DFT results

| Compound | Space group | System | Method | Remark | DOS near EF (about ±0.4 eV) [states/eV per atom] |
|---|---|---|---|---|---|
| Sn3SiGe4 | P-43m | - | GGA-PBE | - | 0.041 |
| LaRu3B2 | P6/mmm | - | r2SCAN+rVV10 | - | 0.668 |
| β-Sn | - | Pb on a lattice site, x_Pb = 6.25% | r²SCAN | - | 0.453 |
| C2NbTa | P-6m2 | neutral antisite Ta on the Nb sublattice, calculated in a cell of 32 atoms | GGA-PBE | - | 0.227 |
| As2Li2Mg3Se | P4/mmm | Sb substitutional on Mg (9-fold site), x_Sb = 16.7% | PBE+D3(BJ) | doubtful | 0.139 |
| C2NNb3Ta3 | P3 | - | GGA-PBE | - | 0.363 |
| Al5Ga2 | R-3m | Pb substitutional on Al (site 2 of 3), x_Pb = 20% | GGA-PBEsol | - | 0.429 |
| Au3In | Pmmn | - | WC | - | 0.309 |
| rhombohedral perovskite CoLaO3 | - | - | LDA | - | 0.647 |
| AlIn | Pm | - | LDA | - | 0.410 |
| S3SeTi2 | P3m1 | - | r²SCAN | - | 0.165 |
| WMoSi4 | P21/m | - | LDA | - | 0.127 |
| Hf4N5Zr | I4/mmm | Sn substitutional on Hf (site 2 of 2), x_Sn = 12.5% | r²SCAN | - | 0.301 |
| Ag2Al5 | R-3m | Cd substitutional on Al (site 1 of 3), x_Cd = 20% | r²SCAN | - | 0.315 |
| Co6Ge6Zr | P-31m | Pb substitutional on Ge (site 3 of 3), 1 out of 18 | GGA-PBE | - | 0.774 |
| IrPdSi2 | Pmn21 | (100) surface, 3.5 Å film | GGA-PBE | - | 0.594 |
| TiCoNiSi6 | Cm | Mn substituting for Ni, 1 in 4 | r²SCAN | - | 0.359 |
| CNTiV | R3m | O substitutional on N, x_O = 25% | r2SCAN+rVV10 | - | 0.338 |
| CSiZr2 | Pmc21 | neutral Si interstitial, calculated in a cell of 32 atoms | GGA-PBEsol | - | 0.382 |
| MoRu6W | P-6m2 | Ag substitutional on Ru (site 1 of 2), x_Ag = 5.56% | LAK | - | 0.835 |
| La2Mg17 | P63/mmc | neutral antisite Mg on the La sublattice (18-fold site), calculated in a cell of 38 atoms | LAK | - | 0.385 |
| NbPS | Immm | neutral P vacancy, calculated in a cell of 30 atoms | GGA-PBE | - | 0.502 |
| mackinawite (FeS) | P4/nmm | - | LDA | - | 0.615 |
| MoN4TaW2 | P-3m1 | Nb substitutional on Ta, 1 out of 4 | r²SCAN | - | 0.414 |
| 2H-Br2La | - | Sr substitutional on La, 1 out of 8 | PBE+D3(BJ) | doubtful | 0.830 |
| AuCdSb | F-43m | - | GGA-PBEsol | - | 0.293 |
| CN3Nb2Ta2 | P3m1 | - | TPSS | - | 0.272 |
| AsInPt5 | P4/mmm | neutral antisite Pt on the As sublattice, calculated in a cell of 28 atoms | GGA-PBE | - | 0.498 |
| Ge3Sn | P3m1 | - | GGA-PBE | - | 0.117 |
| Si7Sn | P3m1 | In substitutional on Si (site 1 of 7), 1 out of 28 | r²SCAN | - | 0.108 |
| Ni2RhTe4 | C2/m | - | GGA-PBE | - | 0.585 |
| ZrSSe | P63mc | - | r²SCAN | - | 0.129 |